Simulation summary

Compound	Case	Functional	Remark	Result
indium zinc oxide (amorphous, 1 In per 5 Zn)	In atom (bonded to 6 O; 3.20 Å from the defect) at interstitial H (charge +1; as a hydroxyl; nearest metals Zn at 2.3 Å, Zn at 2.4 Å, Zn at 2.5 Å, Zn at 2.6 Å and Zn at 3.1 Å)	DFT (r2SCAN)	such values missed their lab check, which had only other elements; a learned potential made the glass	¹¹⁵In NMR quadrupolar coupling parameter C_Q -242 MHz; quadrupolar asymmetry parameter ηQ 0.07
indium zinc oxide (amorphous, 5 In per 1 Zn)	In atom (bonded to 5 O; 3.18 Å from the defect) at an O vacancy holding one H (charge -1; as H on metal; the missing O was bonded to 3 In; nearest metals In at 1.7 Å, In at 1.9 Å, In at 2.3 Å, Zn at 3.0 Å and In at 3.8 Å)	HSE06 on r2SCAN geometries	such values missed their lab check, which had only other elements; a learned potential made the glass; it may ionize in a larger cell; metals trap two of the electrons, and in HSE06 such forms are almost never as stable as charge +1	¹¹⁵In NMR quadrupolar coupling parameter C_Q 250 MHz
indium gallium oxide (amorphous, 1 In per 1 Ga)	In atom (bonded to 5 O at 2.04 to 2.26 Å) (the lower in coupling of 2 such), quenched structure 6, no defects	HSE06 on r2SCAN geometries	such values missed their lab check, which had only other elements; a learned potential made the glass	¹¹⁵In NMR quadrupolar coupling parameter C_Q -197 MHz
glassy In2O3	In atom (bonded to 5 O; to 6 O without the defect; 2.68 Å from the defect) at an O vacancy (charge +2; the missing O was bonded to 4 In; nearest metals In at 2.1 Å, In at 2.3 Å, In at 2.6 Å, In at 2.7 Å and In at 3.3 Å)	DFT (r2SCAN)	such values missed their lab check, which had only other elements; a learned potential made the glass	¹¹⁵In NMR quadrupolar coupling parameter C_Q 213 MHz; quadrupolar asymmetry parameter ηQ 0.35
amorphous InGaZnO_x (In/Ga/Zn molar ratio 3/1/1)	In atom (bonded to 6 O at 2.05 to 2.40 Å), quenched structure 6, no defects	HSE06 on r2SCAN geometries	such values missed their lab check, which had only other elements; a learned potential made the glass	¹¹⁵In NMR quadrupolar coupling parameter C_Q -215 MHz
amorphous In-Ga-Zn oxide (In:Ga:Zn = 3:2:1)	In atom (with a share of the trapped electrons; neighbours O at 2.25, 2.30, 2.31, 2.34 and 2.44 Å; nearest metal In at 3.09 Å; 3.0 Å from the defect) at interstitial H (charge -1; as a hydroxyl; nearest metals Ga at 2.5 Å, In at 2.7 Å, In at 2.9 Å, In at 2.9 Å and In at 3.0 Å)	HSE06 on r2SCAN geometries	such values missed their lab check, which had only other elements; a learned potential made the glass; it may ionize in a larger cell; metals trap two of the electrons, and in HSE06 such forms are almost never as stable as charge +1; includes a lasting rearrangement of the glass	¹¹⁵In NMR quadrupolar coupling parameter C_Q -217 MHz; quadrupolar asymmetry parameter ηQ 0.76
indium gallium oxide (amorphous, 1 In per 2 Ga)	In atom (bonded to 6 O; 3.95 Å from the defect) at an O vacancy holding two H (charge 0; as two H on metals; the missing O was bonded to 3 Ga; nearest metals Ga at 1.9 Å, Ga at 2.3 Å, Ga at 2.4 Å, Ga at 2.9 Å and Ga at 3.0 Å)	LAK on r2SCAN geometries	such values missed their lab check, which had only other elements; a learned potential made the glass	¹¹⁵In NMR quadrupolar coupling parameter C_Q 155 MHz
indium gallium oxide (amorphous, 1 In per 5 Ga)	In atom (bonded to 6 O at 2.12 to 2.25 Å), quenched structure 6, no defects	DFT (r2SCAN)	such values missed their lab check, which had only other elements; a learned potential made the glass	¹¹⁵In NMR quadrupolar coupling parameter C_Q -119 MHz; quadrupolar asymmetry parameter ηQ 0.17